LDA predicts that a bismuth dopant on a hafnium site (Bi_Hf) in HfSnSe2Te2 (P-3m1, no. 164) (1/4 substitution) has a density of states N(E) averaged over approximately EF ± 0.4 eV of 0.272 states/eV per atom. v2-sregTM predicts that Ca3AuIn3Ge2 (P-62m) has a density of states N(E) averaged over approximately EF ± 0.4 eV of 0.233 states/eV per atom. OFR2 predicts that intermetallic Au2Sn3 (R-3c, no. 167) has a density of states N(E) averaged over approximately EF ± 0.4 eV of 0.445 states/eV per atom. PBEsol gives Si substituting for O (next to 1 Al and 2 W) in WAlO4 (Cmmm) (12.5% Si) (remark: doubtful: the average over energy may be far from the value at the Fermi level itself, and can even change the other way) a density of states N(E) averaged over approximately EF ± 0.4 eV of 0.279 states/eV per atom. N12 predicts that a neutral oxygen interstitial defect (O_i) in intermetallic RuRh4 (C2/m, no. 12) (30-atom supercell) has a density of states N(E) averaged over approximately EF ± 0.4 eV of 1.244 states/eV per atom. PBEsol gives HfZr7Fe2Ni2As4 (Cm) a density of states N(E) averaged over approximately EF ± 0.4 eV of 0.796 states/eV per atom and a mixing enthalpy with respect to Pm Zr4FeNiAs2 and Pm Hf4FeNiAs2 of -4.085 meV per atom. r2SCAN gives a neutral sulfur vacancy defect (Vac_S) (3-fold site) in zirconium sulfide (Zr5S8) (R-3m, no. 166) (26-atom supercell) a density of states N(E) averaged over approximately EF ± 0.4 eV of 0.453 states/eV per atom. LDA predicts that gallium tantalum telluride (Ga8TaTe7) (P-3m1, no. 164) (dopants on mutually distant sites) has a density of states N(E) averaged over approximately EF ± 0.4 eV of 0.251 states/eV per atom.